Calculated properties

Q: What does r2SCAN-D4//ωB97X-D3(BJ) give for the gas-phase dissociation NiOF → NiF + O (remark: not checked against measurements; an electronic state is unsure)?
A: The BDE at 0 K is 4.62 eV.

Q: What does HSE06//r2SCAN+rVV10 give for the removal of one surface atom as SiF2(g) on F-exchanged Si(100)-(2×1):H (one H per dimer atom) with 6.8 H per nm² converted to F (lateral cell area of 1.18 nm²) (remark: not checked against measurements; an upper bound)?
A: The lowest-energy removal cost among the sites examined, any ligands taken off the surface is 4.66 eV.